Calculated properties

- amorphous InGaZnO4 (cooled at 270 K/ps), Ga atom (bonded to 5 O; to 4 O without the defect; 2.42 Å from the defect) at an O vacancy holding one H (charge -1; as H on metal; the missing O was bonded to 2 In and 2 Ga; nearest metals Ga at 2.1 Å, In at 2.4 Å, Ga at 2.4 Å, In at 2.8 Å and In at 3.2 Å): r²SCAN (remark: not checked against measurements; a learned potential made the glass; it may ionize in a larger cell; metals trap two of the electrons, and in HSE06 such forms are almost never as stable as charge +1; includes a lasting rearrangement of the glass; without the cell's charged background, about 0.2 eV higher per unit of positive charge; with the core hole its sign may differ) Ga 1s binding energy shift in the initial-state approximation, relative to the Ga mean in the pristine film -0.22 eV, initial-state Ga 1s core-level binding energy shift relative to the same atom in the defect-free structure -0.09 eV